Calculated properties

With r²SCAN+rVV10 with PBEsol's Born charges and ε∞, we obtain for Ruddlesden-Popper Sr3Ti2O7 with 2 Ca for Sr in 2 formula units (lowest arrangement found, stress-free, space group Cc, the ideal Ruddlesden-Popper cell's axes a ≤ b, single domain at 0 K and fixed strain) (remark: this method missed its lab check; the cell is polar, so this may be a frozen ferroelectric's response) a lowest principal static permittivity of 28.6, a middle principal static permittivity of 84.0 and a highest principal static permittivity of 89.8. With RPBE//r²SCAN+rVV10, we obtain for the reaction GeH4(g) + Cl* → H* + GeH3Cl(g) (exchange with a surface group; the two bonds swap partners) at a surface Ge atom on Cl-terminated Ge(110) (1.36 nm² cell) (remark: not checked against measurements; includes the strain of a crowded layer) an adsorption energy before reaction (negative if bound) of 0.06 eV, a reaction energy (from the separated reactants to the separated products) of -0.73 eV and a reaction energy (from the separated reactants to the adsorbed products, before desorption) of 1.64 eV. With RPBE//rev-vdW-DF2, we obtain for the reaction MoO2Cl2(g) + 3/2 Si2H6(g) → Mo(s) + SiCl2(g) + 2 SiO(g) + 9/2 H2(g) (remark: this method missed its lab check, putting depositions too far uphill) an electronic reaction energy of 3.19 eV, a reaction free energy with each gas at 1 bar (200 °C) of -0.01 eV, a reaction free energy with each gas at 1 bar (300 °C) of -0.62 eV and a reaction free energy with each gas at 1 bar (400 °C) of -1.23 eV. Calculations on interstitial O<sub>2</sub> in a-InGaZnO with In:Ga:Zn = 2:3:1 (at a site beside a void where it rests at charge 0 as a triplet O2 molecule, with O bonded to no metal, and O bonded to no metal, Fermi level at the conduction band minimum, against O2 gas) with DD-PBE0 (remark: a learned potential made the glass; not checked against measurements, and a related check on crystals missed; without dispersion; one site in one model) yield a formation energy (charge 0) of 1.14 eV, a formation energy (charge -1) of 0.39 eV and a formation energy (charge -2) of -1.27 eV. With r²SCAN+rVV10 on rescaled r²SCAN geometries, we obtain for the O interstitial (O<sub>i</sub>) in AlNi [Pm-3m, No. 221] (another low site, O next to 2 Al and 4 Ni, 1.43 Å from the nearest ideal Al site) (remark: not checked against measurements) a relative energy (above r2SCAN's most stable site, which has O next to 2 Al and 2 Ni; without zero-point energy) of 0.03 eV. With transition-state theory on optB88-vdW//r²SCAN+rVV10, we obtain for bis(ethylcyclopentadienyl)ruthenium adsorbed on a full inhibitor layer of HCOOH (bound by HCOOH → CHO2* + ½ H2; 6.7 per nm²), less one molecule per cell, on bare Cu(111) (1.48 nm² cell, gas at 10 Pa) (remark: not checked against measurements; with estimated vibrations) a log10 of the equilibrium fractional coverage by the intact molecule, ignoring reactions (250 °C) of -4.1. With DFT-HSE06, we obtain for an adatom of Ru on free-standing monolayer 2H-MoTe2 (remark: the same atoms are lower as another defect; not checked against measurements) a binding energy of the free neutral atom to the sheet (positive if bound) of 1.86 eV. Calculations on the gas-phase reaction TaCl4(NHMe) → TaHCl4 + HN=CH2 with CCSD(T)//PBE0-D3(BJ) (remark: not checked against measurements; the saddle lies below the separated products) yield an activation enthalpy at 298 K (one step) of 183.8 kJ/mol. With DD-RSH-CAM, we obtain for Ga on Si's site in GeSi3 [P-4m2] (an ordered alloy, on the 2g site with 2 Si + 2 Ge neighbours at a mean 2.38 Å) a distance from the Ga atom to its nearest neighbour, Si (charge 0) of 2.39 Å, a displacement of the Ga atom from the lattice site (charge 0) of 0.04 Å, a distance from the Ga atom to its nearest neighbour, Si (charge -1) of 2.40 Å and a displacement of the Ga atom from the lattice site (charge -1) of 0.01 Å. Calculations on H2 adsorbed on Ru(0001) precovered with 1.9 acac per nm² (1.59 nm² cell, acac: acetylacetonate) with r²SCAN+rVV10//rev-vdW-DF2 (remark: the same calculation in rev-vdW-DF2 missed its lab check on clean surfaces; an adsorbed state may be short-lived) yield an adsorption energy (negative if bound) of -0.56 eV. With a collision-limit estimate on ωB97M-V//PBE0-D3(BJ), we obtain for the gas-phase reaction ZnCl(StBu) → ZnCl + StBu (remark: not checked against measurements) a log10 of an upper bound on the high-pressure rate constant in s⁻¹ (200 °C) of -18.2, a log10 of an upper bound on the high-pressure rate constant in s⁻¹ (300 °C) of -11.8 and a log10 of an upper bound on the high-pressure rate constant in s⁻¹ (400 °C) of -7.3. Calculations on a slab model of the orthorhombic Pca21 ZrO<sub>2</sub> (111) surface (free-standing, 5 cation layers) (polar axis c, with 3 HCl taken up on each face per 46 Å² cell) with one-shot HSE06 on r²SCAN+rVV10 orbitals and geometries (remark: not checked against measurements; includes the effect of the field from its faces' net charge; it may have no barrier to the lower form; only metastable) yield an excess energy per surface area (mean of both faces, relative to the crystal and free HCl at 0 K) of -0.001 J/m², an energy relative to the bulk monoclinic (P21/c) phase and free HCl at 0 K of 62.2 meV per cation and an energy change from the bare film (per HCl taken up, negative if favorable) of -1.186 eV.